[r2SCAN] AlCTa2 MAX phase: ΔHf = -0.62 eV/atom
[PBEsol] monoclinic Si2Sr3Zn4 [C2/m], under 6 GPa pressure: D(E) averaged from about 0.2 eV below to about 0.2 eV above EF = 0.395 states/eV per atom
[r2SCAN] orthorhombic FeZn5Zr6 [Immm]: net magnetization = 0.02 μ_B/atom
[HSE06] rhombohedral BiLaMg2O6 [R3], R3 ordering, 100% unlike pairs: mean atomic volume = 12.6 Å³ per atom
[r2SCAN] orthorhombic ScSi2 (scandium disilicide) [Cmcm]: elastic Debye temperature θD = 607.4 K
[PBEsol] orthorhombic B3Ba2N6NaSr2 [Fmmm]: mean atomic volume = 16.0 Å³ per atom
[MACE-MPA-0 (machine-learned potential)] monoclinic Bi2CdO6 [C2/m]: wavenumber of the lowest-lying optical phonon at the Brillouin zone centre (negative if imaginary) = 73.03 cm-1
[PET-OMat-S (machine-learned potential)] orthorhombic Ca2Co3NiSi4 [C222]: G_VRH = 70.94 GPa, aggregate Young's modulus Y (VRH) = 174.7 GPa, ν (Hill average) = 0.232, polycrystalline P-wave velocity = 6.560 km/s, transverse sound velocity vt of the polycrystalline aggregate = 3.877 km/s, elastic Debye temperature θD = 517.8 K
[PBE0] MgGaSiN3 [Cc], -1% biaxial strain in the (001) plane: theoretical Eg^dir = 5.993 eV
[HISS] monoclinic Co6Fe2Pd [C2/m]: D(E) averaged from about 0.2 eV below to about 0.2 eV above EF = 0.168 states/eV per atom, spin polarization P close to the Fermi level = 18.84 %, maximum spin magnetic moment on a single atom = 3.466 μB
[r2SCAN] orthorhombic GaIn2N4Sb [Amm2]: D(E) averaged from about 0.2 eV below to about 0.2 eV above EF = 0.124 states/eV per atom
[HSE06] tetragonal Ga4GePb4S12 [P-42_1c], +2.4% isotropic strain within the (001) plane: lattice constant a = 13.15 Å, c-axis length = 6.160 Å, ρ_calc = 4.881 g/cc, average nearest-neighbour interatomic distance = 2.375 Å, shortest Pb–X distance (X in the first shell) = 2.800 Å, maximum first-shell bond length around lead = 3.749 Å [observed: unstrained Ga4GePb4S12 (tetragonal, P-421c): a = 12.673, c = 6.128 Å, density 5.281 g/cm³ (calculated from X-ray cell)]
[SevenNet-0 (machine-learned potential)] D022 VPt3 [I4/mmm], +2.4% biaxial strain in the (001) plane, other dimensions held: elastic strain energy = 27.90 meV atom⁻¹, direction-averaged in-plane stress σip (positive for tension) = 11.57 GPa
[GW (G₀W₀@r²SCAN)] orthorhombic MoO8V2 [Cmm2], -1.5% axial strain in the [100] direction: theoretical band gap Eg = 2.13 eV
[HSE06] Ga5As2Sb3 [I-4m2], +1.6% uniaxial strain along [110]: lattice constant a = 4.240 Å, c-axis length = 29.56 Å, ρ_calc = 5.397 g/cc, average nearest-neighbour interatomic distance = 2.574 Å, shortest Ga–X distance (X in the first shell) = 2.514 Å, maximum first-shell bond length around gallium = 2.634 Å
[PBEsol+DMFT] Ta3Ni4 [I4/mmm]: max. long-lived d moment (PM state) = 0.039 μB, largest instantaneous d-electron local moment = 1.042 μB, QP mass enhancement = 1.134
[HSE06+D3(BJ)] trigonal Se4TaTe2Ti2 [P3m1]: theoretical band gap Eg = 0.00 eV
[r²SCAN+D3(BJ)] monoclinic AsITe [C2]: orientationally averaged effective hole mass (harmonic average) = 0.594 m₀, energy relative to the ordered P21/m structure = 84.23 meV atom⁻¹
[vdW-DF-cx] Tl2CaPbBr6 [Fm-3m]: theoretical Eg^dir = 3.166 eV
[HSE06+BSE] monoclinic F6Ge2Pb [C2/m]: lowest direct exciton binding energy = 0.857 eV, lowest bright exciton energy = 3.738 eV, RI at 589 nm (incl. excitons) = 2.052
[HSE06] tetragonal CuFSSr [P4/nmm], -1.2% axial strain in the [001] direction: threshold energy for strong absorption (10 per micrometer) = 3.869 eV, reflectivity at 589 nm = 14.34 %, index of refraction at 589 nm = 2.219, Im(ñ) at 589 nm = 0.000, index of refraction at 193 nm = 2.287, Im(ñ) at 193 nm = 1.106
[MACE-MPA-0 (machine-learned potential)] MgCdZn4P4 [C2/m]: mean atomic volume = 18.5 Å³ per atom
[PBEsol] orthorhombic Ba2Ge4PdPt [Amm2]: D(E) averaged from about 0.2 eV below to about 0.2 eV above EF = 0.359 states/eV per atom
[PET-MAD-S 1.6 (machine-learned potential)] tetragonal Hf2Pd3Rh [P4mm] (remark: without LO-TO splitting): highest Γ-point phonon frequency = 199 cm-1